{"formula": "magnesium rhodium antimonide Mg3Rh3Sb", "sg": "R-3m", "xc": "r2SCAN", "electronic density of states N(EF) with SO coupling [per eV per atom]": 0.45}
{"formula": "CsCaAsS4", "sg": "P21/m", "xc": "r2SCAN+rVV10", "Cs 5p PDOS per atom integrated over occupied states": 6.0, "occupied Cs 5p band center relative to the valence band maximum [eV]": -7.38, "As 4s PDOS per atom integrated over occupied states": 1.4, "occupied As 4s band center relative to the valence band maximum [eV]": -12.80, "As 4p PDOS per atom integrated over occupied states": 2.8, "S 3p PDOS per atom integrated over occupied states": 4.8}
{"formula": "strontium silver uranium sulfide Sr2Ag3US6", "sg": "C2/m", "xc": "r2SCAN", "ΔE to next VB (same spin) [eV]": 0.02}
{"formula": "RaNb2Xe5F22", "sg": "Fmmm", "xc": "r2SCAN", "energy above the convex hull [meV per atom]": 0.0, "cohesive energy [eV/atom]": 3.22, "crystallographic density Dx [g cm⁻³]": 4.13, "ΔEf with SOC [eV/atom]": -2.105}
{"formula": "rubidium indium arsenide RbInAs", "sg": "C2/m", "xc": "r2SCAN+rVV10 shifted to the HSE06 gap", "theoretical energy difference ΔE (absorption onset minus band gap) [eV]": 0.33, "E_onset (direct absorption, α = 10/μm) [eV]": 1.90, "α at 589 nm (direct transitions only) [per μm]": 14, "ideal solar conversion efficiency of a 0.5 micron thick PV cell without phonon-assisted absorption [%]": 21.3}
{"formula": "Ca2Pd2P", "sg": "C2/c", "xc": "r2SCAN", "L*": 73, "CIELAB a*": 3, "colour coordinate b*": -1, "C* (CIELAB color)": 3}
{"formula": "Zr2Ni3Ga", "sg": "P63/mmc", "xc": "r2SCAN", "bare Drude plasma energy [eV]": 3.04, "lowest bare plasma energy over all polarisations [eV]": 2.92, "ħω of the lowest plasmon [eV]": 7.78, "localised surface plasmon Q factor (−ε1/ε2) for 633 nm light": 0.13, "solar absorptance of an opaque sample [%]": 37, "daylight transmission at 10 nm thickness [%]": 18}
{"formula": "Ba2ZrOSe3", "sg": "Immm", "xc": "HSE06", "theoretical band-gap energy [eV]": 1.71}